DFT results

monoclinic Ca₄Ir₂Zn₃ (C2/m) by DFT-r2SCAN => mean Bader charge (Ca) 1.24 e, mean Bader charge (Ir) -1.83 e, mean Bader charge (Zn) -0.43 e
monoclinic RbSnSbTe₃ (P2₁/m) by r2SCAN+rVV10 => electron density of states mass 1.4 m_e, effective density of conduction states at 300 K 4.3e+19 per cm³, distance to the next conduction band 0.24 eV, hole mass 0.66 m_e, hole density of states mass 1.1 m_e, effective density of valence states at 300 K 3.1e+19 per cm³
orthorhombic CaYRh₂Zn (Imm2) by DFT-r2SCAN => electrons per atom (filled shells, Y 4d) 2.0, band centre from the Fermi level (filled shells, Y 4d) -2.28 eV, electrons per atom (filled shells, Rh 4d) 8.7, band centre from the Fermi level (filled shells, Rh 4d) -2.10 eV, electrons per atom (filled shells, Zn 3d) 10, band centre from the Fermi level (filled shells, Zn 3d) -7.10 eV
tetragonal Sc₂TiMnSi₂ (P-4m2) by DFT-r2SCAN => mean interband ε2 from 800 to 2500 nm 27
hexagonal Ta₂V₃Cu (P6₃/mmc) by DFT-r2SCAN => permittivity at 633 nm (ε1) -0.08, permittivity at 633 nm (ε2) 23
tetragonal Sr₂Pt₄Ge₃Sb (P-4m2) by DFT-r2SCAN => width of hyperbolic range 0.00 eV, mean interband ε2 from 800 to 2500 nm 32
Fr4NaHg3F12 (Im-3m) by DFT-r2SCAN => magnetic moment 0.1 μB/atom
tetragonal Sc₅Pd₂Au (I4/mcm) by DFT-r2SCAN => mean Bader charge (Sc) 1.43 e, mean Bader charge (Pd) -2.08 e, mean Bader charge (Au) -2.74 e
tetragonal Li₂MgHfO₄ (I-4m2) by r2SCAN shifted to the HSE06 gap => refractive index at 589 nm (across c) 1.85, refractive index at 589 nm (along c) 1.91
La2IrPtZn (P4/nmm) by DFT-r2SCAN => states at the Fermi level 0.44 per eV per atom
monoclinic Rb₂ThUN₄ (P2/m) by DFT-r2SCAN => r2SCAN gap without the coupling 1.35 eV
cubic LaAg₃Ti₄O₁₂ (Im-3) by DFT-r2SCAN => nearest neighbours (Ti–O) 1.97 Å, nearest neighbours (Ag–O) 2.24 Å, nearest neighbours (La–O) 2.64 Å